When Bi substituting for Se in AgInSe2 (R-3m) (7.14% Bi) is calculated with PBEsol, the density of electronic states g(E) within roughly 0.4 eV on either side of the Fermi level is 0.357 states/eV per atom.

When V9Te2Se6 (P1) is calculated with LDA, the density of electronic states g(E) within roughly 0.4 eV on either side of the Fermi level is 0.691 states/eV per atom.